Calculated properties

Within DFT-PBEsol, orthorhombic intermetallic RhCoCuNi in Pmm2 (remark: doubtful: it includes the strain energy of another functional's geometry) is found to have a mixing enthalpy with respect to Pmm2 RhCo₂Ni and Pmm2 RhCu₂Ni of 75.69 meV/atom.